Simulation summary

With r²SCAN+rVV10, we obtain for wurtzite GaN co-doped with Mg (16.7% of cation sites) and Hf (16.7% of cation sites) ((0001) film, -2% epitaxial strain, one Ga$_{32}$Mg$_{8}$Hf$_{8}$N$_{48}$ SQS supercell) a mean Born effective charge of Ga, ⊥ c of 2.66 e, an average Born effective charge of Ga along the c axis of 2.79 e, a mean Born effective charge of Mg, ⊥ c of 1.87 e, an average Born effective charge of Mg along the c axis of 2.01 e, a mean Born effective charge of Hf, ⊥ c of 3.55 e and an average Born effective charge of Hf along the c axis of 3.81 e.

With ωB97X-D3(BJ), we obtain for the transition state of the gas-phase silylation Ni(acac)2 + Si2H6 → Ni(SiH3)(acac) + SiH3OC(CH3)(CHC(CH3)(O)) (triplet path; acac: acetylacetonate) a magnitude of the imaginary vibrational frequency of 142 cm⁻¹, a Ni···Si separation in the additional bonding contact between the reactants of 2.71 Å, a MBO(Ni–Si) for the additional bond between reactants 1 and 2 of 0.23, a Σq_Hirshfeld (atoms of reactant 1) of 0.17 e and an integrated spin density on the atoms of reactant 1 of 1.86.

With RPBE-D3//r²SCAN+rVV10, we obtain for fluorinated α-Al$_{2}$O$_{3}$(1$\bar{1}$02) (8.2 nm⁻² terminal F, 8.2 nm⁻² bridging F) with adsorbed SiCl$_{4}$ (coverage 0.82 per nm², reacted: split into SiCl3 (on F) and Cl (on Al), 1 Si-Cl bond opened) (remark: not checked against measurements; the surface is metastable, as it has a lower form; other products may be lower) an adsorption energy with surface reaction, referenced to the gas-phase molecule (exothermic negative) of -1.43 eV.

With r²SCAN+rVV10//rev-vdW-DF2, we obtain for CH$_{3}$CH(CH$_{2}$)CH$_{3}$ transfer from adsorbed CpAl(CH$_{3}$CH(CH$_{2}$)CH$_{3}$)2 to the Al/Co-terminated CoAl(110) surface to leave adsorbed CpAl(CH$_{3}$CH(CH$_{2}$)CH$_{3}$) (remark: the same calculation in rev-vdW-DF2 missed its lab check; the slab's lower magnetic state isn't used) an activation barrier relative to the adsorbed reactant of 0.36 eV and a transition-state energy relative to the gas-phase reactant of -3.16 eV.

With r²SCAN, we obtain for a Ga atom (bonded to 4 O; 3.16 Å from the defect) at an O vacancy holding one H (charge +1; as H on metal; the missing O was bonded to 2 In, 1 Ga and 1 Zn; nearest metals Ga at 1.7 Å, Zn at 2.0 Å, In at 2.6 Å, In at 2.9 Å and Ga at 3.2 Å) in a-InGaZnO$_{4}$ (low density, 5.53 g/cc) (remark: such values missed their lab check; a learned potential made the glass) a ⁷¹Ga quadrupolar coupling constant C_Q of -27.6 MHz and an electric field gradient asymmetry parameter of 0.74.

Calculations on the gas-phase dissociation NbF5(OH2) → NbF5 + H2O with r²SCAN-D4//ωB97X-D3(BJ) (remark: not checked against measurements) yield a BDE at 0 K of 0.79 eV.

With HSE06, we obtain for monoclinic HfO$_{2}$ with a (101) twin boundary (remark: from thin grains and few k-points, so it can be tenths of an eV off) a calculated E$_{gap}$ of 5.87 eV, a highest filled level measured from the bulk valence band maximum of -0.03 eV and a lowest unoccupied level relative to the bulk conduction band minimum of 0.17 eV.

With ωB97M-V//ωB97X-D3(BJ), we obtain for gaseous VO(NH2)⁺ (cation of: amidooxovanadium) a GS spin multiplicity of 2.

With r²SCAN, we obtain for the perfect dislocation with an angle of 60° between Burgers vector and line direction in zinc sulphide (No. 216) (Burgers vector 1/2⟨110⟩, line along ⟨110⟩, glide plane (111), core structure: glide set, with a 5/7 ring and a single period, dipole array with cores 19 Å apart) (remark: not checked against measurements) a minimum bond angle at the Zn core of 91 deg, a maximum bond angle at the Zn core of 148 deg, a min. ΔV$_{Voronoi}$/V$_{bulk}$, Zn core of -5.9 % and a most positive relative deviation of an atom's Voronoi cell volume from its bulk value at the Zn core of 18.8 %.

Calculations on $\mathrm{Fe_{Si}}$ in zinc blende Si$_{0.5}$Ge$_{0.5}$ (chemically ordered alloy, total spin moment of 4 μ_B in the 0 charge state and 5 μ_B in the -1 charge state) with DD-r²SCAN (remark: the spin is unsure; such values missed their lab check) yield an emission linewidth at 0 K for electron capture by the 0 charge state of 0.07 eV and an emission linewidth at 0 K for hole capture by the -1 charge state of 0.05 eV.

With r²SCAN, we obtain for a Ru(0001)/a-SiO$_{2}$/Ru(0001) stack with 1.1 additional O atoms per nm² (interface number 1) (remark: one small model of the interface; the same calculation in HSE06 failed its lab check on electron barriers) a hole barrier height from the Fermi level to the oxide VBM of 3.29 eV.

Calculations on an ordered monolayer of the phosphonic acid C10H6F17O3P (R-PO(OH)2 → RPO3H* + ½ H2, R = 1H,1H,2H,2H-perfluorodecyl) on bare Ta(110) surface (molecules packed at 2.61 per nm², 1 to a cell) with rev-vdW-DF2 (remark: this kind of calculation missed its lab check; such tilts were far too large) yield a chain tilt θ$_{t}$ away from the perpendicular to the surface of 50 deg.

With HSE06+D3(BJ)//r²SCAN+rVV10, we obtain for a single Mg adatom on Si(111), with one CH3 on each top Si atom (remark: the same calculation in r2SCAN+rVV10 missed its lab check on metal adatoms) an adatom adsorption energy E$_{ads}$ (gas-phase atom as zero, negative if bound) of -0.216 eV.

Calculations on β1-Cu$_{3}$Al with PBEsol (remark: not checked against measurements; the lattice has imaginary phonons at 295 K in one or more functionals) yield a ballistic conductance per unit area across the (001) plane of 1.05 ×10¹⁵ S/m², a ballistic conductance per unit area across the (110) plane of 1.03 ×10¹⁵ S/m², a ballistic conductance per unit area across the (111) plane of 1.09 ×10¹⁵ S/m² and an orientation-averaged ballistic conductance per unit area of 1.05 ×10¹⁵ S/m².

Calculations on the gas-phase reaction Si(nPr)F3 → SiHF3 + propene with PBE0-D3(BJ) yield a transition-state imaginary wavenumber (magnitude) of 547 cm⁻¹, an interatomic distance between carbon and hydrogen in the transition state, for the bond that breaks of 1.842 Å, an interatomic distance between silicon and carbon in the transition state, for the bond that breaks of 2.079 Å and a forming Si-H bond length in the transition state of 1.565 Å.

With RPBE, we obtain for a single Mo adatom on the Co(0001) surface alloy with 25 at.% Mn in the outermost layer (remark: the added element's arrangement is assumed) a shortest distance to an Co atom at the transition state of the lowest-barrier hop of 2.25 Å, an adatom height at the transition state of the easiest hop, relative to the clean surface's outermost atom of 1.36 Å, a Bader charge in the transition state (TS) of the easiest hop of 0.26 e and an absolute Hirshfeld spin moment of the adatom at the saddle point of the easiest hop of 1.37 μ_B.